Calculated properties

HSE06 fit to orders, Monte Carlo run on MgNiFeRuO6 [R3], transition: Curie finished: Curie temperature from HSE06 energy mapping = 341 K
HSE06 fit to orders, Monte Carlo run on Fe2O3 [P-1], transition: Curie finished: Curie temperature from HSE06 energy mapping = 799 K; vs experimental value: Fe2O3 (γ, Fd-3m): Curie temperature 848 K (bulk)
HSE06 fit to orders, Monte Carlo run on CrMoO4 [Cmmm] finished: Curie temperature from HSE06 energy mapping = 117 K
HSE06 fit to orders, Monte Carlo run on LuFe2CrO6 [R3], transition: Curie finished: Curie temperature from HSE06 energy mapping = 463 K
HSE06 fit to orders, Monte Carlo run on Rb4CaCr3Cl12 [R-3], transition: Curie finished: Curie temperature from HSE06 energy mapping = 104 K
HSE06 fit to orders, Monte Carlo run on KCuNiF6 [F-43m], transition: Curie finished: Curie temperature from HSE06 energy mapping = 623 K
HSE06 fit to orders, Monte Carlo run on SrYMnFeO6 [R3] finished: Curie temperature from HSE06 energy mapping = 114 K
HSE06 fit to orders, Monte Carlo run on VO2 [Pca2_1], transition: Curie finished: Curie temperature from HSE06 energy mapping = 120 K
HSE06 fit to orders, Monte Carlo run on VOF [P2_12_12_1], couplings: orders-hse06, transition: Curie, tesla: 5 finished: Curie temperature from HSE06 energy mapping = 155 K
HSE06 fit to orders, Monte Carlo run on SrBiMnFeO6 [R3] finished: Curie temperature from HSE06 energy mapping = 141 K
HSE06 fit to orders, Monte Carlo run on Cu5FeO4 [P-1], transition: Curie finished: Curie temperature from HSE06 energy mapping = 398 K